{"compound": "CaCdSeS", "space_group": "R3m, #160", "system": "(10-11) slab", "method": "r2SCAN+rVV10", "specific surface energy [J m-2]": 0.8}
{"compound": "Mo8O15N", "space_group": "P1, #1", "method": "GGA-PBEsol", "E_form [eV/atom]": -1.9}
{"compound": "nitrogen(III) fluoride (NF3)", "space_group": "I-43m, #217", "method": "rev-vdW-DF2", "E_form [eV/atom]": -0.5}
{"compound": "ZnSb2", "space_group": "P41212, #92", "system": "temperature: 300", "method": "r²SCAN", "r2SCAN Boltzmann-transport lattice thermal conductivity κ_l along the best-conducting direction at 300 K [W/m-K]": 7.07, "Tr(κ_L)/3 of the isotopically pure material at 300 K (BTE, r2SCAN functional) [W/m-K]": 6.50, "fractional four-phonon contribution to the inverse lifetime of heat-carrying phonons at 300 K from Boltzmann transport theory at the r2SCAN level [%]": 8.5, "phonon mean free path at 50% cumulative lattice thermal conductivity at 300 K (BTE, r2SCAN) [nm]": 188.8, "BTE-calculated LTC along the a axis at 300 K using r2SCAN [W/m-K]": 7.07, "b-axis κ_l at T = 300 K obtained by solving the BTE with the r²SCAN functional [W/m-K]": 7.07}